crystal  symmetry  case  theory  remark  result  experiment
Sr<sub>2</sub>SSe  R-3m, #166  -  DD-RSH-CAM  -  calculated smallest valence-to-conduction band gap at the same k-point 4.350 eV  -
Cu<sub>2</sub>CdGeSe<sub>3</sub>Te  Cm, #8  -  r2SCANh  -  calculated smallest valence-to-conduction band gap at the same k-point 0.679 eV  -
In<sub>3</sub>GaP<sub>3</sub>As  Amm2, #38  -  GLLB-SC  -  calculated smallest valence-to-conduction band gap at the same k-point 1.027 eV  -
Sr<sub>3</sub>Al<sub>2</sub>As<sub>4</sub>  C2/c, #15  at a pressure of 0.5 GPa  DFT-HSE06  -  calculated smallest valence-to-conduction band gap at the same k-point 1.782 eV  -
Pb<sub>3</sub>Zn<sub>2</sub>Se<sub>5</sub>  C2/m, #12  at the lattice parameters of Pb<sub>3</sub>Zn<sub>2</sub>S<sub>5</sub>  DFT-HSE06  -  calculated smallest valence-to-conduction band gap at the same k-point 0.624 eV  -
NaLiTeO<sub>4</sub>  I-4, #82  -  mTASK  -  calculated smallest valence-to-conduction band gap at the same k-point 5.432 eV  -
BaBeSbH  P3m1  -  AM05  -  calculated smallest valence-to-conduction band gap at the same k-point 2.101 eV  -
magnesium metasilicate post-perovskite  -  +2% strain applied along the [010] axis  DFT-HSE06  -  calculated smallest valence-to-conduction band gap at the same k-point 6.811 eV  unstrained MgSiO3 (enstatite, Pbca): band gap 8.8 eV (300 K, normal-incidence specular reflectance)
CuNbF<sub>6</sub>  Fm-3m, #225  -  DFT-r2SCAN  -  calculated smallest valence-to-conduction band gap at the same k-point 0.657 eV  -
InGaAl2N4  Cm  -  DFT-HSE06  -  calculated smallest valence-to-conduction band gap at the same k-point 2.966 eV  -
NaGaH<sub>4</sub> (sodium gallium hydride)  F-43m, #216  -  HISS  -  calculated smallest valence-to-conduction band gap at the same k-point 6.322 eV; hole effective mass (harmonic mean over directions) 0.809 m_0; Hill shear modulus 2.92 GPa; Hill-averaged Young's modulus 8.17 GPa; C<sub>11</sub> 19.48 GPa; C<sub>12</sub> 10.18 GPa  -
TiGeO4  I-4m2  -1.2% biaxial strain in the (110) plane  HISS  -  calculated smallest valence-to-conduction band gap at the same k-point 5.192 eV; E(ε) − E(0) 3.006 meV atom⁻¹; half-trace of the in-plane stress tensor (compression negative) -3.775 GPa  -
Ge<sub>5</sub>C<sub>3</sub>  I-42m, #121  at the lattice parameters of Si<sub>5</sub>C<sub>3</sub>  PBEsol+D3(BJ)  -  calculated smallest valence-to-conduction band gap at the same k-point 0.167 eV  -
Al<sub>2</sub>SiTe  I-42d, #122  [001]–[100] shear strain: +1.5%  DFT-HSE06  -  calculated smallest valence-to-conduction band gap at the same k-point 1.572 eV; E(ε) − E(0) 0.759 meV atom⁻¹; shear stress 0.616 GPa  -
fluorite thorium dioxide  -  -  DD-RSH-CAM  -  calculated smallest valence-to-conduction band gap at the same k-point 7.461 eV  band gap 5.75 eV
TiO<sub>2</sub> (titanium dioxide)  Pmn2<sub>1</sub>, #31  at the lattice parameters of HfO<sub>2</sub>  DFT-PBEsol  -  calculated smallest valence-to-conduction band gap at the same k-point 2.007 eV  unstrained TiO2 (anatase, I41/amd): smallest direct gap 3.5 eV
In<sub>2</sub>Al<sub>4</sub>P<sub>3</sub>As<sub>3</sub>  P3m1, #156  at the lattice parameters of Ga<sub>2</sub>Al<sub>4</sub>P<sub>3</sub>As<sub>3</sub>  r2SCANh  -  calculated smallest valence-to-conduction band gap at the same k-point 2.715 eV  -
Cd<sub>3</sub>Zn<sub>2</sub>S<sub>4</sub>Te  R3m, #160  -  DFT-PBEsol  -  calculated smallest valence-to-conduction band gap at the same k-point 0.235 eV  -
AsSb<sub>3</sub>Se<sub>3</sub>Te<sub>3</sub>  Pm, #6  -  PBE0  -  calculated smallest valence-to-conduction band gap at the same k-point 0.999 eV  -
NaLuS<sub>2</sub> (sodium lutetium sulfide)  R-3m, #166  under biaxial strain of +3% in the (0001) plane, other dimensions fixed  DD-RSH-CAM  -  calculated smallest valence-to-conduction band gap at the same k-point 5.135 eV  -
Ra<sub>2</sub>AuInO<sub>4</sub>  P4/mmm, #123  +1.5% biaxial strain parallel to (110)  B3PW91  -  calculated smallest valence-to-conduction band gap at the same k-point 2.981 eV  -
MgTiIrTl  F-43m, #216  -  DFT-HSE06  -  calculated smallest valence-to-conduction band gap at the same k-point 1.430 eV  -
Na<sub>2</sub>Pb<sub>2</sub>S<sub>3</sub>  C2/m, #12  -0.75% strain applied along the [001] axis  DFT-r2SCAN  -  calculated smallest valence-to-conduction band gap at the same k-point 1.653 eV  -
C<sub>3</sub>IN  P2<sub>1</sub>/m, #11  -  HSE06+D3  -  calculated smallest valence-to-conduction band gap at the same k-point 4.403 eV  -
CaSnF<sub>6</sub>  P312, #149  at a pressure of 4 GPa  DFT (LDA)  -  calculated smallest valence-to-conduction band gap at the same k-point 5.715 eV  -
In<sub>2</sub>AlP<sub>2</sub>As  I-4m2, #119  under biaxial strain of +1.6% in the (001) plane, other dimensions fixed  M06-SX  -  calculated smallest valence-to-conduction band gap at the same k-point 1.632 eV  -
Al<sub>2</sub>TeSe  R3m, #160  at the lattice parameters of Ga<sub>2</sub>TeSe  evGW@r2SCAN  -  calculated smallest valence-to-conduction band gap at the same k-point 2.330 eV  -
Bi<sub>2</sub>O<sub>2</sub>Se (bismuth oxyselenide)  I4/mmm, #139  at a pressure of 2.5 GPa  DD-r2SCANH  -  calculated smallest valence-to-conduction band gap at the same k-point 2.292 eV  -
CdN<sub>6</sub>  C2, #5  under uniaxial strain of +2.4% in the [100] direction, other dimensions fixed  DFT-PBEsol  -  calculated smallest valence-to-conduction band gap at the same k-point 2.463 eV  -
K₄SeSO₆  P3m1, trigonal  (0001)-plane biaxial strain: -2%  HISS  -  calculated smallest valence-to-conduction band gap at the same k-point 6.539 eV  -
HgZn<sub>2</sub>SeTe<sub>2</sub>  Imm2, #44  -0.5% strain applied along the [010] axis  BEEF-vdW  doubtful: the gap is so narrow that the bands may be crossed or inverted  calculated smallest valence-to-conduction band gap at the same k-point 0.077 eV  -
Al<sub>2</sub>B<sub>2</sub>P<sub>3</sub>As  P3m1, #156  [0001]–[11-20] shear strain: +4.5%  BEEF-vdW  doubtful: the gap is so narrow that the bands may be crossed or inverted  calculated smallest valence-to-conduction band gap at the same k-point 0.227 eV  -